Simulation summary

Sr5Rh14B10 [Fmmm] was studied in DFT-PBEsol, where its phonon cutoff energy equals 85 meV.
AuPS2 [Pm] (at 300 K) was studied in r²SCAN+rVV10, where its median speed of heat-carrying phonons along the lowest-κ direction equals 1.1 km s⁻¹ and its median relaxation time τ of the heat carriers in the most thermally resistive direction equals 83 ps.